{"formula": "Fe8O15H6", "sg": "C2", "xc": "HSE06+D3", "maximum local moment m_max [Bohr magnetons]": 4.00, "volume magnetization μ_0M [T]": 0.00, "FM stabilisation energy against the most favourable competing order [meV per magnetic atom]": -182}